Computed values

Rb2CdSeSO6 [#166] was studied in DFT-r2SCAN, where its cell volume per atom equals 16.6 A^3/atom.
Within DFT-PBEsol, AuBiNb2O6 [#25] (biaxially strained by -1.5% in the (100) plane) is found to have a calculated E_g of 0.71 eV.
Within PET-MAD-S 1.6 (machine-learned potential), Nb2Pb4C3Ge3 [P3m1] (remark: doubtful: it relaxed to a cell whose proportions differ from the given one's by over 8%) is found to have a cell volume per atom of 22.4 A^3/atom.
Pb2MoO5 (dilead molybdate) [#12] (uniaxial strain ∥ [010]: -1%) was studied in LAK, where its hole effective mass (harmonic mean over directions) equals 1.901 m_e.
NbVC [#156] was studied in DFT-PBE, where its N(E) within ~0.2 eV of E_F equals 0.561 states/eV per atom and its ⟨v_F⟩ equals 2.238 10⁵ m/s.
ScBi2FeO6 [#146] (biaxially strained by +1% in the (0001) plane) was studied in DFT-PBE (remark: doubtful), where its electron band mass equals 3.77 m_e.
Li2Pd [#191] was studied in DFT-PBEsol, where its N(E) within ~0.2 eV of E_F equals 0.239 states/eV per atom and its ⟨v_F⟩ equals 8.368 10⁵ m/s.
In the lab, Mg3P2 (Ia-3) shows a formation enthalpy of -464.42 kJ/mol (298 K). Within PBE+rVV10L, Mg3P2 (magnesium phosphide) [#224] is found to have a ΔE_f of -0.49 eV/atom.
CoSbS (cobalt antimony sulfide) [#198] (biaxially strained by -2.4% in the (001) plane) was studied in DFT-PBEsol, where its hole effective mass (harmonic mean over directions) equals 0.444 m_e, its total energy per atom referenced to zero strain equals 20.09 meV/atom and its mean in-plane stress σ_∥ (positive = tensile) equals -8.720 GPa.
Within WC, Na4HgAs2 [#166] is found to have a min. optical phonon freq. at Γ (imag. as negative) of 43.07 cm^-1.
Within optB88-vdW, Sn2PbSi [#25] is found to have a N(E) within ~0.2 eV of E_F of 0.117 states/eV per atom.
In2TeSe [#160] was studied in optB86b-vdW, where its ΔE_f equals -0.37 eV/atom.
Mg2Mn3AlTe8 [#166] was studied in DFT-PBEsol, where its total magnetic moment per atom equals 0.82 μB per atom.
Cs2Mg2SbBi [P4mm] was studied in DFT-PBE (remark: without LO-TO splitting), where its highest Γ-point phonon frequency equals 238 cm^-1.
Within DFT-PBE, SnGeSSe [#160] is found to have a hole effective mass (harmonic mean over directions) of 0.259 m_e.
Within DFT-PBE, Li2HfMoO6 [C2] is found to have a ΔE_f of -2.48 eV/atom.